{"compound": "ZnTe", "system": "+3% axial strain in the [111] direction", "method": "GGA-PBE", "calculated band-gap energy [eV]": 1.15, "measured": "unstrained ZnTe (F-43m): band gap = 2.26 eV (bulk)"}
{"compound": "LiPt7", "space_group": "Fm-3m", "method": "AM05", "calculated band-gap energy [eV]": 0.00}
{"compound": "TiSi2C3", "space_group": "I-4m2", "system": "+1% biaxial strain in the (001) plane", "method": "HSEsol", "calculated band-gap energy [eV]": 1.65}
{"compound": "Ta2VN3", "space_group": "P-62m", "method": "GGA-PBE", "calculated band-gap energy [eV]": 0.00}
{"compound": "HfPt2Sn", "space_group": "Fm-3m", "method": "GGA-PBEsol", "calculated band-gap energy [eV]": 0.00}
{"compound": "In4P3As", "space_group": "P-43m", "method": "MS2", "calculated band-gap energy [eV]": 0.73}
{"compound": "NaCl", "method": "GGA-PBE", "calculated band-gap energy [eV]": 4.98, "measured": "band gap = 8.4 eV (rocksalt, 80 K, direct, Γ15(3/2)-Γ1 interband threshold, optical absorption)"}
{"compound": "BeZnSeTe", "space_group": "R3m", "method": "GGA-PBEsol", "calculated band-gap energy [eV]": 1.42}
{"compound": "GaAlN2", "space_group": "R3m", "method": "HSE06@PBE", "calculated band-gap energy [eV]": 4.03}
{"compound": "LiMgAs", "space_group": "F-43m", "system": "at 5 GPa", "method": "LDA+SOC", "calculated band-gap energy [eV]": 1.07}
{"compound": "cassiterite (SnO2)", "system": "pressurized to 6 GPa", "method": "PBE+SOC", "calculated band-gap energy [eV]": 1.26, "measured": "SnO2 (P42/mnm) at ambient pressure: band gap = 3.6 eV (bulk)"}
{"compound": "GeSi3", "space_group": "P3m1", "method": "PBEsol0", "calculated band-gap energy [eV]": 1.53}